We ran r²SCAN on VPO5 (C2/c) and found that its transverse wave speed c_T in a polycrystalline solid is 4.485 km s⁻¹ and its Debye temperature derived from elastic moduli is 658.9 K.
When AlTlPAs (Cm) is calculated with r²SCAN, the calculated energy gap is 0.55 eV.
When Mo2WS2Se2Te2 (P3m1) is calculated with PBEsol (remark: doubtful: the gap is so narrow that the bands may be crossed or inverted), the calculated minimum direct band gap is 0.344 eV.
When C3H5N9 (P-1) (+2% biaxial strain in the (001) plane, other dimensions held) is calculated with rVV10, the electron effective mass is 2.63 m_e.
When Sc2SSe2 (C2/m) is calculated with PBEsol (remark: doubtful), the electron effective mass is 0.36 m_e.
We ran PBEsol on ReUB3 (P63/mmc) (+2.4% uniaxial strain along [11-20], other dimensions held) (remark: without LO-TO splitting) and found that its highest Γ-point phonon frequency is 928 cm^-1.
When Zn7Ta (Fm-3m) (+3% uniaxial strain along [111]) is calculated with PET-OMAD-S (machine-learned potential), the cell volume per atom is 14.7 A^3/atom.
We ran LDA on Al5Ni4Ti (P4/mmm) (+1% biaxial strain in the (001) plane) and found that its average DOS within approximately ±0.2 eV of the Fermi level is 0.502 states/eV per atom.
When CdSr2Sb2 (Cmc21) (on the lattice of Ba2CdSb2) is calculated with HSE06, the calculated minimum direct band gap is 0.968 eV.
When Co6Mn5Si (Immm) is calculated with BEEF-vdW, the average DOS within approximately ±0.4 eV of the Fermi level is 0.642 states/eV per atom, the spin polarization P close to the Fermi level is 77.60 % and the max. atomic spin moment m_s is 2.912 μ_B.
When Zr4HfTaMo2C8 (C2/m) (+1% biaxial strain in the (001) plane) is calculated with BEEF-vdW, the average DOS within approximately ±0.4 eV of the Fermi level is 0.358 states/eV per atom.
We ran PBEsol+DMFT on CuZnGa2In2O8 (Pm) (+2% uniaxial strain along [010]) and found that its maximum dynamically screened moment of a d shell in the paramagnetic state is 0.927 μ_B and its maximum short-time (τ = 0) d-shell moment is 0.967 μ_B.
We ran MACE-MPA-0 (machine-learned potential) on PtCoGeSi3 (R3m) (remark: without LO-TO splitting) and found that its highest Γ-point phonon frequency is 359 cm^-1.
We ran PBEsol on Rh5Ag (Cmmm) and found that its Debye temperature derived from elastic moduli is 423.6 K.
When calcium peroxide (Pna21) is calculated with SevenNet-0 (machine-learned potential), the cell volume per atom is 12.8 A^3/atom.
When Al3In3N2As4 (P3m1) is calculated with r²SCAN+D3(BJ) (remark: doubtful: it includes the strain energy of another functional's geometry), the formation energy per atom is -0.23 eV atom⁻¹.
When CdAg7 (Fm-3m) is calculated with WC, the average DOS within approximately ±0.2 eV of the Fermi level is 0.289 states/eV per atom.
We ran MS-PBEl on Mg3Sn5 (Pmmm) (remark: doubtful: it includes the strain energy of another functional's geometry) and found that its formation energy per atom is -0.12 eV atom⁻¹.
We ran r²SCAN on Ni4Zr3 (I4/mmm) and found that its formation energy per atom is -0.26 eV atom⁻¹.
We ran PET-OMat-S (machine-learned potential) on VMnIrNi (Pmmm) and found that its formation energy per atom is -0.34 eV atom⁻¹.
When AlGa3P2SbAs (P1) (at 2 GPa) is calculated with PET-MAD-S 1.6+D3(BJ) (machine-learned potential), the cell volume per atom is 22.0 A^3/atom.
We ran r²SCAN+D3(BJ) on C4F12O5Sb2 (C2/c) (at 4 GPa) and found that its length of lattice vector a is 11.90 angstrom, its lattice parameter b is 12.96 angstrom, its lattice parameter c is 8.280 angstrom, its theoretical density is 3.763 g/cm³, its average nearest-neighbor distance is 1.517 angstrom and its d_min(C–first shell) is 1.252 angstrom.
When CuAuRb2Se2 (C2/m) is calculated with r²SCAN, the compression modulus is 17 GPa.
When Sc6SnTe10 (R-3m) (+3% biaxial strain in the (0001) plane) is calculated with rVV10, the total energy per atom referenced to zero strain is 12.83 meV/atom and the average in-plane normal stress (+ tensile, − compressive) is 2.122 GPa.
When Pt3Fe5 (I4/mmm) is calculated with MACE-MPA-0 (machine-learned potential), the compression modulus is 204 GPa.
We ran PET-OMat-S (machine-learned potential) on Nb2Ru2C3 (C2/m) (+1% biaxial strain in the (010) plane) and found that its cell volume per atom is 12.3 A^3/atom.
We ran HSE06 on PdMnP (P-62m) (spins 120° order) and found that its calculated energy gap is 0.00 eV.
When Ta2Pd (I4/mcm) (on the lattice of Ta2Ni) is calculated with SOGGA, the average DOS within approximately ±0.2 eV of the Fermi level is 0.893 states/eV per atom.
When COTe (R3m) is calculated with HSE06+BSE, the binding energy of the lowest Q = 0 exciton is 2.812 eV and the E_opt (first bright exciton) is 3.289 eV.
We ran PBEsol on β-germanium nitride and found that its cell volume per atom is 12.6 A^3/atom.
We ran r²SCAN on Cd3SSe2 (P3m1) (+1.2% uniaxial strain along [0001]) and found that its cell volume per atom is 27.9 A^3/atom.
We ran BEEF-vdW on NbZr4CN4 (R3m) (+3.6% biaxial strain in the (0001) plane, other dimensions held) and found that its calculated energy gap is 0.00 eV.